optB86b-vdW gives SrNi₂SiGe (space group No. 42) (remark: doubtful: it includes the strain energy of another functional's geometry) a mixing energy relative to SrNi₂Si₂ and SrNi₂Ge₂ in the I4/mmm structure of -0.583 meV/atom.